Q: What does r²SCAN with semicore states give for a Ga atom (bonded to 4 O at 1.80 to 1.86 Å) in Ga2O3 in the amorphous state (sample 8, generated by quenching, no defect introduced) (remark: such values missed their lab check; a learned potential made the glass)?
A: The ⁷¹Ga quadrupolar coupling constant C_Q is -21.6 MHz.

Q: What does LAK on r²SCAN geometries give for an O atom (bonded to 1 Ga and 2 Zn at 1.81 to 1.98 Å) in a-InGaZnO (In:Ga:Zn = 1:4:1) (sample 5, generated by quenching, no defect introduced) (remark: such values missed their lab check; a learned potential made the glass; the sign means little, as η is near 1)?
A: The C_Q(¹⁷O) is -4.50 MHz.

Q: What does HSE06 on r²SCAN geometries give for a Ga atom (bonded to 4 O; 3.30 Å from the defect) at interstitial H (charge -1; as a hydroxyl; nearest metals Ga at 2.6 Å, Ga at 2.6 Å, In at 2.6 Å, Ga at 2.6 Å and In at 2.7 Å) in a-InGaZnO (In:Ga:Zn = 3:2:1) (remark: such values missed their lab check; a learned potential made the glass; it may ionize in a larger cell; metals trap two of the electrons, and in HSE06 such forms are almost never as stable as charge +1)?
A: The ⁷¹Ga quadrupolar coupling constant C_Q is -20.4 MHz.

Task: estimate the PBE0-D3(BJ)//ωB97X-D3(BJ) result for the gas-phase silylation reaction HfI4 + SiH2Cl2 → Hf(SiHCl2)I3 + HI (remark: not checked against measurements; the saddle lies below the separated products).
Answer: activation enthalpy ΔH‡ at 298 K for the singlet pathway from isolated reactants 158.6 kJ mol⁻¹